Simulation summary

optB88-vdW run on RuMo₃C₂N₂ (space group P-3m1) finished: density of states within about 0.2 eV of the Fermi energy = 0.385 states/eV per atom